[LAK on r²SCAN geometries] amorphous InGaZnO4, O atom (neighbours Ga at 1.87 Å (which has 4 O), Zn at 1.97 Å (4 O), Zn at 2.18 Å (3 O), In at 2.18 Å (4 O); 2.68 Å from the defect) at an O vacancy holding one H (charge 0; as H on metal; the missing O was bonded to 1 In and 3 Zn; nearest metals Zn at 1.7 Å, Zn at 1.9 Å, Zn at 2.6 Å, In at 2.7 Å and Ga at 3.2 Å) (remark: not checked against measurements; a learned potential made the glass; this form is never the stable one in HSE06): isotropic component of the ¹⁷O hyperfine tensor = -66.1 MHz, smallest-magnitude principal value of the ¹⁷O hyperfine tensor = -54.9 MHz, intermediate-magnitude ¹⁷O A-tensor principal component = -55.2 MHz, ¹⁷O hyperfine tensor eigenvalue of greatest magnitude = -88.2 MHz